DFT results

compound & space group & case & theory & remark & substitution energy [eV] \\
\hline
Nb2AlC MAX phase & P63/mmc & Sb substituting for Al, 1 in 8 & DFT-HSE06 & doubtful & 0.63 \\
Pt3 Zr5 & P63/mcm, #193 & Mo substituting for Zr (MoZr) (8-fold site), site fraction 1/20 & MS-PBEl & doubtful: it includes the strain energy of another functional's geometry & 0.46 \\
Cu6 Pd6 Y1 & C2/m, #12 & Au substituting for Pd (AuPd) (site 3 of 3), site fraction 1/12 & DFT-HSE06 & - & 0.24 \\
Al4 Ba1 Zn3 & P4/mmm, #123 & Sn substituting for Al (SnAl), site fraction 1/16 & optB88-vdW & doubtful: it includes the strain energy of another functional's geometry & 0.24 \\